DFT results

crystal & space group & case & method & CBM depth below vacuum [eV] \\
\hline
CoV2Se4 & C2/m & (001) surface, ending in Se over half a plane of Co and V, from the bulk band edges & HSE & 4.82 \\
CaYCuSe$_{3}$(001) surface & Cmcm & half a layer of CaCuSe termination above Se, from the bulk band edges & HSE & 3.78 \\
La$_{6}$MoO$_{12}$(21$\bar{3}$4) surface & R$\bar{3}$ & 2 O termination above La$_{6}$MoO$_{8}$, from the bulk band edges & HSE & 1.98 \\
MgZnO$_{2}$(110) surface & Pna2$_{1}$ & ZnO termination above MgO, from the bulk band edges & HSE & 2.99 \\
BiIn$_{2}$S$_{4}$(110) surface & P4/nnc & half a layer of Bi termination above S, from the bulk band edges & r2SCAN+rVV10 & 3.25 \\
MgBeSi2P4 & I-4 & (101) surface, ending in Mg over P and Si, from the bulk band edges & HSE & 3.17 \\
CuNbF$_{6}$(110) surface & Fm$\bar{3}$m & 2 F termination above CuNbF$_{2}$, from the bulk band edges & HSE & 4.23 \\
Ni$_{3}$Mo$_{2}$O$_{8}$(TeO$_{3}$) & C2/m & (11$\bar{1}$) surface plane, O termination above O and O, from the bulk band edges & HSE & 4.17 \\
Ag2HgGeTe4 & I-4 & (112) surface, ending in 3 Te over Ag2HgGe, from the bulk band edges & r2SCAN+rVV10 & 5.13 \\
BaCu$_{2}$Ge$_{2}$O$_{7}$(100) surface & Pnma & O termination above BaGe$_{2}$, 2 O and 4 O, from the bulk band edges & HSE & 2.19 \\
Ni(O$_{2}$)$_{2}$F$_{2}$(110) surface & Pca2$_{1}$ & O termination above O and O, from the bulk band edges & HSE & 5.13 \\
Ca2Nb2O7 & P21 & (10-1) surface, ending in O over O and Ca, from the bulk band edges & r²SCAN & 3.38 \\